According to DFT (PBEsol), Ta5Nb2Ni6 (R-3m) has a K_0 of 231 GPa.
According to r2SCAN+D3(BJ), the point defect V_Ca^{×} (17-fold site) in triclinic Ag4Al7Ca3 (P-1) (28-atom simulation cell) has an electronic DOS in a window of about ±0.4 eV centered on the Fermi energy of 0.344 states/eV per atom.
At the r2SCAN meta-GGA level, a (001) slab of orthorhombic GeNiZr (Pnma) (3.6 Å thick film) shows an average distance from each atom to its closest neighbor of 2.451 Å, a vertical distance between the film's topmost and bottommost nuclei of 2.201 Å and a shortest interatomic distance of 2.289 Å.
According to DFT-LDA, monoclinic Bi2SSb2Te5 (Cm) has a K_0 of 39 GPa.
According to MS-B86bl, tetragonal FeNi3 (P4/nmm) has an electronic DOS in a window of about ±0.4 eV centered on the Fermi energy of 0.999 states/eV per atom, a DOS spin polarization near E_F of -63.82 % and a largest local magnetic moment (spin contribution) of 2.701 μ_B. In the lab, FeNi3 (phase not stated) shows an ordered moment of 2.91 μB (for Fe).
At the SG4 level, the point defect Sb_Cu in hexagonal Cu3Sn (P6_3/mmc) (1 out of 18) (remark: doubtful: it includes the strain energy of another functional's geometry) shows a substitutional energy of 1.72 eV.
According to HSE06 hybrid DFT, the point defect In_Al^{×} (next to 6 In and 3 La) in trigonal AlInLa (P31m) (27-atom supercell, elemental reference states) (remark: doubtful: it includes the strain energy of another functional's geometry) has a defect formation energy of -0.03 eV.
According to WC, tetragonal K2NbO6Ta (I4mm) has a theoretical bandgap energy of 1.80 eV. Experiment gives KTa0.5Nb0.5O3 (alloy) a band gap of 3.6 eV.
At the r2SCAN meta-GGA level, the point defect Sr_Ca in tetragonal CaScSn6 (P4/mmm) (1 out of 4) shows an electronic DOS in a window of about ±0.4 eV centered on the Fermi energy of 0.430 states/eV per atom.
According to HSE06 hybrid DFT, a (010) slab of orthorhombic AgPtY (Cmcm) (14.3 Å thick film) has a theoretical bandgap energy of 0.00 eV.
According to DFT (PBEsol), trigonal Cu2F6Ti (P-31m) has a strong-absorption onset (α = 10 μm⁻¹) of 0.911 eV, a 589 nm reflectivity of 7.443 %, a RI at 589 nm of 0.911, a k at 589 nm of 0.534, a RI at 193 nm of 1.860 and a k at 193 nm of 0.678.
At the r2SCAN meta-GGA level, the point defect Au_Mg in tetragonal BeMgO4Zn2 (I-42m) (1 out of 4) shows an a of 4.474 Å, a c-axis lattice parameter of 8.447 Å, a ⟨d⟩ from the doped site to its 4 NNs of 2.194 Å and a per-atom volume change ΔV/V_0 of 1.904 %.
According to PET-MAD-S 1.6 (machine-learned potential), a (11-20) slab of trigonal In2LaYZn2 (P-3m1) (9.3 Å thick film) has a surface energy per unit area of 1.18 J m⁻².
According to HSE06 hybrid DFT, a (110) slab of monoclinic Fe4Mn3 (C2/m) (3.8 Å thick film) (remark: doubtful: it includes the strain energy of another functional's geometry) has a surface energy per unit area of 2.06 J m⁻².
At the r2SCAN+D3(BJ) level, the point defect V_Ti^{×} (site 1 of 2) in trigonal ordered Hf0.2Ti0.8S2 (P-3m1) (45-atom supercell, elemental reference states) shows a defect formation energy of 6.33 eV.
According to r2SCAN meta-GGA, monoclinic AgGa2Sc8 (C2/m) has an electronic DOS in a window of about ±0.4 eV centered on the Fermi energy of 1.119 states/eV per atom, a modulus of rigidity (Hill average) of 25.54 GPa, a Young's modulus (Voigt–Reuss–Hill average) of 67.95 GPa, a Hill-averaged Poisson ratio of 0.330, a polycrystalline longitudinal elastic wave velocity v_l of 4.926 km s⁻¹ and an isotropic aggregate V_S of 2.479 km s⁻¹.
According to HSEsol, the (010) surface of PbHfO3 (P21/m) (6.9 Å film) has an ionization potential (IP) of 6.27 eV.
At the HSE06 hybrid DFT level, a neutral Co-on-Hf antisite in HfCo5 (F-43m) (24-atom cell) shows an electronic DOS in a window of about ±0.4 eV centered on the Fermi energy of 0.373 states/eV per atom.
At the r2SCAN meta-GGA level, the point defect V_Au^{×} (5-fold site) in triclinic Au8In3La3 (P-1) (28-atom simulation cell) shows an electronic DOS in a window of about ±0.4 eV centered on the Fermi energy of 0.519 states/eV per atom.
According to HSE06 hybrid DFT, the (100) surface of KLiCrO4 (I-4) (11.0 Å film) has a theoretical minimum direct band gap of 4.235 eV.
According to r2SCAN meta-GGA, a neutral Au vacancy (next to 12 Au) in PtAu7 (Fm-3m) (32-atom cell) has an electronic DOS in a window of about ±0.4 eV centered on the Fermi energy of 0.297 states/eV per atom.
According to DFT (PBEsol), a neutral In vacancy in LaRhIn (P31m) (27-atom cell) has an electronic DOS in a window of about ±0.4 eV centered on the Fermi energy of 0.728 states/eV per atom.
At the HLE16 level, Cd2SnSe4 (I-4) (remark: doubtful) shows a harmonic mean of the directional hole effective masses of 0.606 m0.
According to r2SCAN+D3(BJ), monoclinic Br2IOV (C2/m) has a theoretical bandgap energy of 0.47 eV.